{"formula": "InAsO3", "sg": "R3m, rhombohedral", "xc": "HSE06 hybrid DFT", "computed bandgap [eV]": 4.24}